Computed values

We ran LDA on YRh3Si2 in P6/mmm, No. 191 and found that its heat of formation is -1.06 eV per atom.

When Ti3Fe4Ga in P4/mmm, No. 123 (+4.5% biaxial strain parallel to (001), zero out-of-plane strain) is calculated with r2SCAN, the reflectance at 589 nm is 57.95 %, the 589 nm refractive index is 4.900, the extinction coefficient k at 589 nm is 3.436, the 193 nm refractive index is 1.243 and the extinction coefficient k at 193 nm is 2.114.

Measurements on unstrained B (β-B, R-3m) find a band gap of 1.5 eV. When α-boron ((11-20) biaxial strain, ε = +1.6%) is calculated with PBE0, the theoretical band-gap energy is 2.66 eV.

We ran LDA on CH5NSe2 in Pc, No. 7 (at 4 gigapascals) and found that its theoretical smallest direct gap is 0.639 eV.

We ran MACE-MPA-0 (machine-learned potential) on ZrGaNi6 in P4/mmm, No. 123 and found that its volume is 12.5 Å^3/atom.

We ran BEEF-vdW on C18H12N4 in P-1, No. 2 (remark: doubtful) and found that its harmonic mean of the directional hole effective masses is 0.842 m₀.

We ran GW (G0W0 from PBEsol) on ordered HfGe0.5Si0.5O4 in P-4m2, No. 115 ((001) biaxial strain, ε = +1%) and found that its theoretical band-gap energy is 4.89 eV.

When a 2D form of plutonium trichloride (PuCl3) is calculated with HSE06, the largest on-site spin moment is 4.968 Bohr magnetons.